DFT results

clean ruthenium (0001) surface, (1-ethyl-1,4-cyclohexadiene)(ethylbenzene)ruthenium adsorbed on a full inhibitor layer of ethanol (bound by EtOH → C2H5O* + ½ H2; 5.7 per nm²), 1.57 nm² supercell; r²SCAN+rVV10 (remark: not checked against measurements); molecular adsorption energy (negative if bound): -0.76 eV
originally bare (0001) face of alpha-Al2O3 after uptake of 2.9 HCl molecules per square nanometer, removal of one surface atom as AlCl3(g), 1.37 nm² surface cell; rev-vdW-DF2//r²SCAN+rVV10 (remark: not checked against measurements; an upper bound); removal energy at the easiest site found, with any ligands taken from the surface: 7.10 eV
MgAl2O4 spinel in Fd-3m, #227, Ga atom occupying an Al lattice site (Ga_Al); r2SCAN meta-GGA; nearest-neighbour Ga–O distance, charge state -2: 2.24 Å; off-centre displacement of the Ga atom at charge -2: 0.33 Å
R-stacked bilayer MoSe2 sliding from the AbA BcB to the AbA CaC configuration, strain: +2% biaxial, stacking order: bottom → top, anions: uppercase; r²SCAN+rVV10 (remark: not checked against measurements); ideal interlayer shear strength: 438 MPa; 2D elastic stiffness c11 (single layer): 104.9 N/m; 2D elastic stiffness c12 (single layer): 25.2 N/m
a-Ga-Zn-O (cation ratio Ga:Zn = 1:2), O atom (bonded to 2 Ga and 2 Zn; 3.49 Å from the defect) at interstitial H (charge +1; as a hydroxyl; nearest metals Zn at 2.3 Å, Ga at 2.4 Å, Ga at 2.8 Å, Zn at 3.0 Å and Zn at 3.1 Å); r2SCAN meta-GGA (remark: not checked against measurements; a learned potential made the glass; includes a lasting rearrangement of the glass; without the cell's charged background, about 0.2 eV higher per unit of positive charge; with the core hole its sign may differ); initial-state O 1s core-level binding energy shift relative to the O average in the defect-free film: 0.76 eV; O 1s binding energy shift without final-state effects, relative to the same atom in the absence of the defect: -0.14 eV
gaseous Ni(PF3)4, name: tetrakis(trifluorophosphine)nickel; ωB97X-D3(BJ); Hirshfeld charge q(Ni): -0.26 e; Hirshfeld charge on each trifluorophosphine ligand: 0.06 e
gas-phase dissociative electron attachment e⁻ + MoCpH(CO)2 → MoCp(CO)2⁻ + H; ωB97M-V//ωB97X-D3(BJ) (remark: not checked against measurements; a ground state's spin is unsure); thermodynamic threshold (T = 0 K): 1.27 eV
amorphous InGaZnO4 (a-InGaZnO4), O atom (bonded to 2 In and 2 Zn; 2.66 Å from the defect) at interstitial H (charge +1; as a hydroxyl; nearest metals Ga at 2.5 Å, Zn at 2.5 Å, Zn at 2.5 Å, Zn at 2.6 Å and Ga at 3.0 Å); LAK on r²SCAN geometries (remark: such values missed their lab check; a learned potential made the glass; the sign means little, as η is near 1); oxygen-17 quadrupolar coupling C_Q: 3.11 MHz